trigonal calcium tungsten fluoride (CaWF<sub>6</sub>) (P312); SCAN+rVV10; calculated band gap E<sub>g</sub>: 0.00 eV
Cs3Rb3ZnHg2Te3 (Imm2); DD-r2SCANH; calculated band gap E<sub>g</sub>: 2.98 eV
Cs2NaIrCl6 (Fm-3m), +1.6% uniaxial strain along [110]; r2SCANh; calculated band gap E<sub>g</sub>: 2.81 eV
hexagonal barium magnesium selenide (BaMg<sub>3</sub>Se<sub>4</sub>) (P6<sub>3</sub>/mmc); r2SCAN; calculated band gap E<sub>g</sub>: 2.03 eV
tetragonal Y<sub>3</sub>Rh<sub>2</sub>Ag intermetallic (P4/mmm), +1.5% biaxial strain in the (001) plane; HSE06; calculated band gap E<sub>g</sub>: 0.00 eV
hexagonal Na<sub>3</sub>Sr<sub>3</sub>P<sub>2</sub>Sb (P-62m); evGW0@r2SCAN; calculated band gap E<sub>g</sub>: 2.02 eV
tetragonal copper zinc nitride (Cu<sub>6</sub>Zn<sub>2</sub>N) (P4/mmm); HSE06; calculated band gap E<sub>g</sub>: 0.00 eV
monoclinic InCl<sub>2</sub>Br (C2/m), +3% shear strain between [010] and [001]; HISS; calculated band gap E<sub>g</sub>: 4.88 eV
rhombohedral lanthanum indium selenide (LaInSe<sub>2</sub>) (R3m), on the lattice of YInSe2; rVV10; calculated band gap E<sub>g</sub>: 0.52 eV
tetragonal K<sub>2</sub>LiScI<sub>2</sub>Br<sub>4</sub> (I4/m), +0.75% biaxial strain in the (110) plane; r2SCAN+rVV10; calculated band gap E<sub>g</sub>: 3.23 eV
orthorhombic strontium scandium indium oxide (SrScInO<sub>4</sub>) (Cmc2<sub>1</sub>); HSE06; calculated band gap E<sub>g</sub>: 4.80 eV
cubic ordered Cd<sub>2</sub>Si<sub>0.5</sub>Ge<sub>0.5</sub>O<sub>4</sub> (F-43m), on the lattice of Zn4SiGeO8; LDA; calculated band gap E<sub>g</sub>: 2.09 eV
hexagonal rubidium zinc phosphide (RbZnP) (P6<sub>3</sub>/mmc), on the lattice of KZnP; r2SCAN; calculated band gap E<sub>g</sub>: 1.23 eV
CaSc2AlO (P4/mmm); LDA; calculated band gap E<sub>g</sub>: 0.00 eV
monoclinic Ge<sub>4</sub>Sn<sub>2</sub>S<sub>4</sub>TeSe (Cm), -1.5% biaxial strain in the (001) plane, other dimensions held; r2SCAN (remark: doubtful: it relaxed to a cell whose proportions differ from the given one's by over 8%); calculated band gap E<sub>g</sub>: 0.06 eV
monoclinic Li<sub>3</sub>BrICl (Cc); WC; calculated band gap E<sub>g</sub>: 4.29 eV